When a Br interstitial in Lu2Mo4O15 in #14 is calculated with the study of a defect (r2SCAN, against HSE06's band edges), the formation energy of the defect with the Fermi level at mid-gap, under growth conditions that favour it is 2.74 eV and the midgap interstitial formation energy E_form relative to the elemental phase is 1.66 eV.
When Bi7O24PrZr6 in #1 is calculated with HSE06 with spin-orbit coupling where it matters, at 300 K (remark: without spin-orbit coupling), the density of states effective mass for electrons mde with the HSE06 hybrid functional is 0.74 m₀.
When Li2MnO10Si4 in #2 is calculated with DFT-r2SCAN, the theoretical band-gap energy is 2.87 eV.
When Pd2Ta5 (001) in #139 is calculated with PET-MAD, on structures that it relaxed and DFT didn't (remark: on (001), next to Pd), the dissociative adsorption barrier of gas-phase CH4 (MLIP, on MLIP-relaxed structures) is 0.73 eV, the activation energy for CH4* dissociation (ML potential energies and geometries) is 1.36 eV and the energy of the CH4 dissociation transition state, optimised and evaluated with a machine-learned interatomic potential is 0.73 eV.
We ran revTPSS on Co2Dy2Ga in #71 (remark: 4f moments left out; the magnetic order is undecided) and found that its largest site-resolved magnetic moment is 0.49 Bohr magnetons, its saturation magnetic polarisation Js is 0.00 T, its abs(P(EF)) is 0.00 % and its energy by which FM order is favored over the best competing order is -5 meV per magnetic atom.
When Nd2GeO5 in P21/c is calculated with G0W0 from r2SCAN (remark: 4f levels left out), the quasi-particle gap from single-shot GW is 6.40 eV.
We ran RPBE on Fe3Ga3Mn2 (001) in #47 (remark: on the FeGa side of (001), next to Fe and Mn) and found that its RPBE energy of H2 fragments coadsorbed on neighboring sites is 0.45 eV.
We ran r2SCAN+rVV10 on C14I3InO14Re4 in #15 and found that its formation energy is -0.70 eV/atom.